Computed values

the reaction Mo(NO)* → Mo* + NO* on Mo(111) / optB88-vdW//rev-vdW-DF2 (remark: this method puts whole depositions too far uphill) / reaction energy (each species adsorbed separately): -0.19 eV
the reaction Co(EtCp)* + H* → Co* + EtCpH* on Al/Co-terminated CoAl(110), EtCpH: 1-ethylcyclopentadiene / optB88-vdW//rev-vdW-DF2 (remark: this method puts whole depositions too far uphill; the program warned about an electronic state) / reaction energy (each species adsorbed separately): 1.06 eV
Ge(100)-2×1:H, with a single H on every dimer atom, reaction Ge-H* + PCl3 → Ge-Cl* + PHCl2, 1.28 nm² cell / HSE06-D3(BJ)//r²SCAN+rVV10 (remark: not checked against measurements) / reaction energy (from the separated reactants to the adsorbed products): -0.93 eV / reaction energy (from the separated reactants to the separated products): -0.53 eV / desorption energy of the gaseous product: 0.40 eV
decomposition of adsorbed Ru(CH2CHCHCH2)(CO)3 to adsorbed Ru(CH2CHCHCH2)(CO)2 and adsorbed CO on the Ru(0001) surface / rev-vdW-DF2 (remark: this method puts whole depositions too far uphill) / reaction energy (each species adsorbed separately): 0.14 eV
SiOCH model surface of methylated a-SiO2 (2.8 Si-CH3/nm², 1.4 OH/nm²), reaction O-H* + Ru(PhEt)(Et-chd) → O-Ru(PhEt)(Et-chd·H)* (Ru(PhEt)(Et-chd) = (1-ethyl-1,4-cyclohexadiene)(ethylbenzene)ruthenium), 1.45 nm² cell / rev-vdW-DF2//r²SCAN+rVV10 (remark: not checked against measurements; one patch of a glass that a learned potential made; the slab may have a lower form) / reaction energy (from the separated reactants to the adsorbed products): -0.46 eV
formation of cyclo[CH(SiI)CHCHCHCH]* and I* from cyclo[CH(SiI2)CHCHCHCH]* on the Si termination of MnP-type RhSi(011) (lattice constants b < a < c) / optB88-vdW//rev-vdW-DF2 (remark: not checked against measurements) / reaction energy (each species adsorbed separately): 0.09 eV
the reaction CF2* → CF* + F* on Co(0001) / optB88-vdW//rev-vdW-DF2 (remark: not checked against measurements) / reaction energy (each species adsorbed separately): -1.29 eV
F* + Si2H6* → HF* + SiH3SiH2* on Si-terminated NbSi2(10-12) / RPBE//rev-vdW-DF2 (remark: not checked against measurements) / reaction energy (each species adsorbed separately): 0.42 eV
CH3CH(CH2)NCHCNC(CH2)CH2* dissociation to CH3CH(CH)NCHCNC(CH2)CH2* + H* at the (111) surface of nickel / RPBE//rev-vdW-DF2 (remark: not checked against measurements) / reaction energy (each species adsorbed separately): -0.08 eV
HfSiO4 (amorphous), reaction Hf-O + H2O → Hf-OH + H-O of one molecule with one Hf-O bond, at one 1.87 Å bond picked for a low product, with the attacked Hf bonded to 6 O, and the leaving O to 2 Hf at an angle of 149° to the bond / PBE0-D3(BJ) on r²SCAN+rVV10 geometries (remark: the same calculation in r2SCAN+rVV10 missed its lab check on reaction energies; a learned potential made the glass; other bonds change too; the search is unsure in glasses with a metal; the molecule splits at another bond first; the attacked bond doesn't fully break) / reaction energy (from the free gas and the empty glass, negative if favourable): -1.63 eV
cyclo[CCCH2CHCHCHCHCH]* → cyclo[CCCH2CHCHCCHCH]* + H* on Al/Ir-terminated IrAl(110) / RPBE//rev-vdW-DF2 (remark: not checked against measurements) / reaction energy (each species adsorbed separately): 0.29 eV
SiHF* dissociation to SiF* + H* at the (211) surface of rhodium / RPBE//rev-vdW-DF2 (remark: not checked against measurements) / reaction energy (each species adsorbed separately): -1.23 eV
hydroxylated rutile SnO2(110) with 4.7 terminal OH and 4.7 bridging OH per nm², reaction O-H* + GaEt3 → O-GaEt2* + C2H6 (first ligand exchange), 1.29 nm² cell / rev-vdW-DF2//r²SCAN+rVV10 (remark: not checked against measurements; other bonds change too; sensitive to the slab's thickness) / reaction energy (from the separated reactants to the separated products): -1.94 eV / reaction energy (from the separated reactants to the adsorbed products, before desorption): -2.13 eV / desorption energy of the gaseous product: 0.20 eV
fragmentation of the cyclic adsorbate C(CH3)(SiI)CHCHCHCH into methyl-Cp and SiI adspecies on the silicon-terminated (011) facet of PtSi in the b < a < c setting / RPBE//rev-vdW-DF2 (remark: not checked against measurements) / reaction energy (each species adsorbed separately): -0.32 eV
dissociation of adsorbed CH2CCHCCH2 into adsorbed CH2CCHCCH and H on the Al/Ni-terminated NiAl(110) surface / optB88-vdW//rev-vdW-DF2 (remark: not checked against measurements) / reaction energy (each species adsorbed separately): 0.41 eV
amorphous Si3N4 with 4.3 NH2 and 4.3 NH per 100 Å² of surface, reaction NH2* + CF3COOH → O2CCF3* + NH3, 1.16 nm² cell / HSE06-D3(BJ)//r²SCAN+rVV10 (remark: not checked against measurements; its edge-sharing tetrahedra may be unusually reactive; one patch of a glass that a learned potential made; the slab has a lower form) / reaction energy (from the separated reactants to the adsorbed products): -1.26 eV / reaction energy (from the separated reactants to the separated products): -0.74 eV / desorption energy of the gaseous product: 0.51 eV
surface reaction Al(N(CH3)2)(CH3)2(ads) → Al(CH3)2(ads) + N(CH3)2(ads) on Al-terminated γ-TiAl(110) / r²SCAN+rVV10//rev-vdW-DF2 (remark: this method puts whole depositions too far uphill; the slab's lower magnetic state isn't used) / reaction energy (each species adsorbed separately): 0.52 eV
amorphous SiO2 with one OH group per six Si atoms (Si36O75H6 model), reaction Si-O + H2 → Si-H + H-O of one molecule with one Si-O bond, at one 1.61 Å bond picked as typical, with the attacked Si bonded to 4 O, and the leaving O to 2 Si at an angle of 134° to the bond / r²SCAN on r²SCAN+rVV10 geometries (remark: the same calculation in r2SCAN+rVV10 missed its lab check on reaction energies; the glass is a bond-switching model) / reaction energy (from the free gas and the empty glass, negative if favourable): 1.56 eV
dissociation of adsorbed H2O into adsorbed OH and H on the Al/Sc-terminated Al3Sc(111) surface / rev-vdW-DF2 (remark: not checked against measurements) / reaction energy (each species adsorbed separately): -1.19 eV
amorphous HfO2 with 6.7 OH/nm², reaction O-H* + HfCp2Cl2 → O-Hf(C5H5)Cl2* + CpH (HfCp2Cl2 = dichlorobis(cyclopentadienyl)hafnium) at a full inhibitor layer of bis(dimethylamino)dimethylsilane (bound by SiMe2(NMe2)2 + H* → SiC4H12N* + C2H7N; 1.7 per nm²), 1.19 nm² cell / r²SCAN+rVV10 (remark: not checked against measurements; includes a rearrangement of the surface; one patch of a glass that a learned potential made) / reaction energy (from the separated reactants to the adsorbed products): -0.51 eV / reaction energy (from the separated reactants to the separated products): 0.00 eV
reaction AlH(Cp)* → Al(Cp)* + H* on Al-terminated θ-CuAl2(001) / RPBE//rev-vdW-DF2 (remark: this method puts whole depositions too far uphill) / reaction energy (each species adsorbed separately): 0.19 eV
bare W(110), reaction AlMe2(OiPr) → AlMe(OiPr)* + Me* (AlMe2(OiPr) = isopropoxodimethylaluminium) at a full inhibitor layer of (dimethylamino)trimethylsilane (bound by SiMe3(NMe2) → SiC5H14N* + ½ H2; 2.0 per nm²), 1.48 nm² cell / optB88-vdW//r²SCAN+rVV10 (remark: not checked against measurements) / reaction energy (from the separated reactants to the adsorbed products): -1.18 eV
otherwise bare GaAs(110), reaction CH3* + H* → CH4(g) (recombinative desorption) at two bonded surface atoms (Ga-CH3 and As-H), 1.35 nm² cell / rev-vdW-DF2//r²SCAN+rVV10 (remark: not checked against measurements) / reaction energy (to the separated products): -0.29 eV / reaction energy (to the adsorbed products, before desorption): -0.43 eV / desorption energy of the gaseous product: 0.14 eV
CHCHCCHCH(ads) → CHCHC(ads) + C2H2(ads) on NiSi2(111) with Si termination / RPBE//rev-vdW-DF2 (remark: not checked against measurements) / reaction energy (each species adsorbed separately): 0.93 eV